Calculated properties

compound & space group & system & theory & remark & result \\
\hline
anatase TiO2 & I41/amd & N on O's site next to N on O's site, charge +2, atom: Ti with 4 O at 1.87 to 1.91 Å and 2 N at 1.99 to 2.14 Å, 2.0 Å from the defect & PBEsol ΔSCF on r²SCAN geometries & such values missed their lab check, which had only other elements & Ti 2p core-level shift relative to the perfect crystal -0.61 eV \\
TiN(001)/a-HfO2/TiN(001) stack with 5.2 extra O atoms per nm² & - & Ti atom (bonded to 5 N at 1.94 to 2.12 Å; 4.1 Å from the defect's centre; 0.3 Å into the electrode from the electrode's outer plane) at H on O's site (2.6 Å into the amorphous HfO2 from the electrode's outer plane) in a stack & r²SCAN ΔSCF & atoms' shifts narrowly missed their lab check; one small model of the interface; the stack has a lower, rebuilt form; atoms move off their sites & XPS binding-energy shift of Ti 2p from the same atom's defect-free value -0.58 eV \\
amorphous ZrO2 between TiN(001) electrodes with 5.2 more O per nm² & - & Ti atom (bonded to 3 O at 1.92 to 2.08 Å and 4 N at 2.24 to 2.37 Å; bonded to the added O; 0.6 Å outside the electrode's outer plane) at interstitial O (1.7 Å into the amorphous ZrO2 from the electrode's outer plane) in a stack & r²SCAN ΔSCF & atoms' shifts narrowly missed their lab check; one small model of the interface; includes a wider rearrangement of the stack; atoms move off their sites & XPS binding-energy shift of Ti 2p from the same atom's defect-free value 0.28 eV \\
orthorhombic Hf0.5Zr0.5O2 between TiN(111) electrodes with 5.6 more O per nm² & - & Ti atom (bonded to 3 N at 2.06 to 2.13 Å, 1 C at 2.08 Å and 2 O at 2.14 to 2.23 Å; bonded to the added C; in the electrode's outer plane that the polarization points towards) at C on O's site (1.4 Å outside the electrode's outer plane that the polarization points towards) in a stack & PBEsol ΔSCF on r²SCAN geometries & atoms' shifts narrowly missed their lab check; one small model of the interface; the oxide has a head-to-head domain wall & XPS binding-energy shift of Ti 2p from the same atom's defect-free value -0.12 eV; initial-state part of the defect-induced Ti 2p BE shift (same atom, with vs. without the defect) -0.28 eV; Ti 2p chemical shift due to final-state effects, relative to the same atom in the defect-free system 0.16 eV \\
monoclinic hafnium(IV) oxide & P2_1/c & interstitial O paired with Ti replacing Hf, charge -2, on the O site with 3 Hf at 2.04 to 2.14 Å, atom: Ti with 7 O at 1.88 to 2.41 Å, part of the defect & HSE06 ΔSCF on r²SCAN geometries & such values missed their lab check, which had only other elements & Ti 2p core-level binding energy shift relative to substitutional Ti on the Hf site in charge state 0 -0.48 eV \\
tetragonal SrTiO3 & I4/mcm & Mg on Ti's site, charge -2, atom: Ti with 6 O at 1.84 to 2.04 Å, 3.9 Å from the defect & r²SCAN ΔSCF & such values missed their lab check, which had only other elements & Ti 2p core-level shift relative to the perfect crystal -0.19 eV; Ti 2p initial-state CLS vs. defect-free bulk -0.30 eV; core-hole screening component of the titanium 2p XPS chemical shift vs. the defect-free crystal 0.11 eV \\